Calculated properties

At the LAK on r2SCAN geometries level, a Ga atom (bonded to 4 O; 3.67 Å from the defect) at an O vacancy holding two H (charge +2; as one H on metal and a hydroxyl; the missing O was bonded to 2 In and 2 Zn; nearest metals Zn at 1.7 Å, Zn at 1.9 Å, In at 2.9 Å, In at 3.4 Å and Ga at 3.5 Å) in InGaZnO4 quenched into the amorphous state at 270 K ps⁻¹ (remark: such values missed their lab check; a learned potential made the glass; includes a lasting rearrangement of the glass) shows a ⁷¹Ga quadrupole coupling constant (C_Q) of -18.5 MHz.